Calculated properties

compound	symmetry	case	method	Si-B bond length (most elongated bond of this type) under a tensile strain of 0% [Å]	Si-B bond length (most elongated bond of this type) under a tensile strain of 1% [Å]	Si-B bond length (most elongated bond of this type) under a tensile strain of 2.5% [Å]	Si-B bond length (most elongated bond of this type) under a tensile strain of 5% [Å]	Si-B bond length (most elongated bond of this type) under a tensile strain of 7.5% [Å]	Si-B bond length (most elongated bond of this type) under a tensile strain of 10% [Å]
Si	Fd3̄m, #227	ordered alloy with B on 1 of 16 Si sites, F4̄3m Si₁₅B cell, zero net charge, [111] tensile loading, transverse and shear stresses relaxed	r2SCAN meta-GGA	2.101	2.114	2.131	2.168	2.222	2.289